Computed values

fluorinated monoclinic HfO2(001), with 7.6 bridging F per nm², C atom (bonded to 3 H and C) of intact adsorbed EtOH, coverage 0.95 per nm² | r²SCAN on r²SCAN+rVV10 geometries (remark: one of several forms of this termination; the surface is metastable, as it has a lower form) | initial-state Bader charge of C (no core hole) 0.06 e | net Bader charge of the core-ionized carbon atom, core-hole charge included -1.15 e | adsorbate's uptake of Bader electrons in response to core ionisation (overstates the charge transfer) 0.09
amorphous Al2O3 with 7.2 OH per nm², C atom (bonded to 3 H and C; one of 9 alike) of intact adsorbed Ta(NtBu)(NEt2)3, coverage 0.45 per nm² | r²SCAN on r²SCAN+rVV10 geometries (remark: one small patch, and a learned potential made the glass; the surface is metastable, as it has a lower form; at best metastable, as a reacted form is lower) | initial-state Bader charge of C (no core hole) 0.06 e | net Bader charge of the core-ionized carbon atom, core-hole charge included -1.08 e | adsorbate's uptake of Bader electrons in response to core ionisation (overstates the charge transfer) 0.07 | range of initial-state C 1s core-level shifts among like atoms (max − min) 0.48 eV
Si(100)-(2×1), with one OH and one H on each dimer, and every OH on the same side of the row, C atom (in a molecule with no bond to the surface; bonded to 3 H and N; one of 3 alike) of intact adsorbed NMe3, coverage 0.85 per nm² | r²SCAN on r²SCAN+rVV10 geometries (remark: the surface is metastable, as it has a lower form) | initial-state Bader charge of C (no core hole) 0.30 e | net Bader charge of the core-ionized carbon atom, core-hole charge included -0.81 e | adsorbate's uptake of Bader electrons in response to core ionisation (overstates the charge transfer) 0.08 | range of initial-state C 1s core-level shifts among like atoms (max − min) 0.32 eV
clean InP(110), C atom (in C6H18N3Sn; bonded to 3 H and N; C-N 1.48 Å; one of 2 alike) of reacted Sn(NMe2)4 (split into C6H18N3Sn (on In) and C2H6N (on P)), coverage 0.68 per nm² | r²SCAN on r²SCAN+rVV10 geometries (remark: other products may be lower) | initial-state Bader charge of C (no core hole) 0.28 e | net Bader charge of the core-ionized carbon atom, core-hole charge included -0.82 e | adsorbate's uptake of Bader electrons in response to core ionisation (overstates the charge transfer) 0.19
trigonal NNb2 (P-31m), interstitial C (C_i) diffusion, at rest C takes a site of N and pushes that atom out, at the highest saddle for diffusion within the (001) plane, C next to 6 Nb | r2SCAN | net Bader charge of carbon -1.54 e | carbon atomic volume V from Bader partitioning 11.3 Å3
hydroxylated anatase TiO2(001), with 4.7 terminal OH per nm², C atom (in C3H8O2Ti; bonded to H, O and 2 C) of the adsorbed product of the step (O)2Ti(OiPr)2* + H2O → (O)2Ti(OH)(OiPr)* + iPrOH (earlier: Ti(OiPr)4 binds at O-H and loses OiPr as iPrOH, then the grafted group loses OiPr as iPrOH to another O-H), coverage 0.78 per nm² | r²SCAN on r²SCAN+rVV10 geometries (remark: the real surface's full reconstruction is left out; the product may have lower forms) | initial-state Bader charge of C (no core hole) 0.50 e | net Bader charge of the core-ionized carbon atom, core-hole charge included -0.53 e | adsorbate's uptake of Bader electrons in response to core ionisation (overstates the charge transfer) 0.17
4H-CSi (P63mc), Ga–P complex (Ga_Si–P_Si), 4H polytype, charge 0, on the Si site with 4 C at 1.89 to 1.90 Å and the Si site with 4 C at 1.88 to 1.89 Å, atom: C with 1 P at 1.78 Å, 2 Si at 1.88 Å and 1 Ga at 2.03 Å, 1.8 Å from the defect | r2SCAN | ground-state partial charge on carbon from Bader analysis -2.36 e | Bader charge difference Δq of C (defective minus pristine crystal) 0.41 e